Simulation summary

At the PET-OMAD-S (machine-learned potential) level, MgZnTe2 (P3m1) shows a Voigt–Reuss–Hill shear modulus of 15.44 GPa, an E_Hill of 41.15 GPa, a single-crystal elastic constant C11 of 61.68 GPa, a single-crystal elastic constant C12 of 32.04 GPa, a single-crystal elastic constant C13 of 26.05 GPa and a single-crystal elastic constant C33 of 77.29 GPa.